First-principles data

Task: estimate the r2SCAN meta-GGA result for monoclinic La6YAl2 (C2/m).
Answer: C46 1.4 GPa

Task: estimate the r2SCAN meta-GGA result for orthorhombic NaAuIn2 (Cmcm).
Answer: C44 24.3 GPa, C55 35.5 GPa and C66 17.9 GPa

Task: estimate the r2SCAN meta-GGA result for trigonal ScZrTi (P-3m1).
Answer: C11 135 GPa, C12 57.5 GPa, C13 50.4 GPa, C33 157 GPa, C44 38.4 GPa and C14 1.4 GPa

Task: estimate the r2SCAN meta-GGA result for tetragonal ZrTi2Mn (P4/mmm).
Answer: C11 247 GPa, C12 77.1 GPa, C13 85.9 GPa, C33 167 GPa, C44 33.6 GPa and C66 44.7 GPa

Task: estimate the r2SCAN meta-GGA result for monoclinic Y8Cu2S (C2/m).
Answer: C11 78.9 GPa, C12 28.4 GPa, C13 34.5 GPa, C22 89.8 GPa, C23 43.9 GPa and C33 78.3 GPa

Task: estimate the r2SCAN meta-GGA result for orthorhombic Y4BSe3 (Cmmm).
Answer: C11 145 GPa, C12 35.5 GPa, C13 62.4 GPa, C22 169 GPa, C23 28.2 GPa and C33 156 GPa

Task: estimate the r2SCAN+rVV10 result for triclinic C18H16MnN5O4 (P-1).
Answer: C24 0.3 GPa, C25 -1.7 GPa, C26 -3.3 GPa, C34 3.0 GPa, C35 4.2 GPa and C36 7.7 GPa

Q: What does r2SCAN meta-GGA give for Y6Mg23Se (Fm-3m)?
A: The C11 is 62.4 GPa, the C12 is 36.9 GPa and the C44 is 37.3 GPa.

Task: estimate the r2SCAN+rVV10 result for rhombohedral TlYIn2Br6 (R3).
Answer: C15 0.5 GPa

Q: What does r2SCAN meta-GGA give for orthorhombic RuIrO4 (Cmmm)?
A: The C44 is 127 GPa, the C55 is 110 GPa and the C66 is 29.6 GPa.

Q: What does r2SCAN+rVV10 give for monoclinic C12H20N2O2 (C2/c)?
A: The C46 is -0.1 GPa.

Q: What does r2SCAN+rVV10 give for C17H17NO4Zn (C2)?
A: The C11 is 31.2 GPa, the C12 is 10.7 GPa, the C13 is 8.0 GPa, the C22 is 14.5 GPa, the C23 is 8.5 GPa and the C33 is 16.5 GPa.

Q: What does r2SCAN meta-GGA give for tetragonal TiPt6Al (P4/mmm)?
A: The C11 is 359 GPa, the C12 is 197 GPa, the C13 is 200 GPa, the C33 is 357 GPa, the C44 is 122 GPa and the C66 is 126 GPa.

Task: estimate the r2SCAN meta-GGA result for beta-Mg2P2O7.
Answer: C11 240 GPa, C12 51.6 GPa, C13 83.5 GPa, C22 221 GPa, C23 112 GPa and C33 231 GPa

Task: estimate the r2SCAN+U+rVV10 result for rhombohedral MgNiF6 (R-3m) (remark: elastically unstable).
Answer: C11 24.4 GPa, C12 9.0 GPa, C13 20.9 GPa, C33 190 GPa, C44 14.8 GPa and C14 -13.5 GPa

Task: estimate the r2SCAN meta-GGA result for tetragonal SrSc4Cu5 (P4/mmm).
Answer: C11 117 GPa, C12 57.2 GPa, C13 54.2 GPa, C33 130 GPa, C44 33.2 GPa and C66 47.4 GPa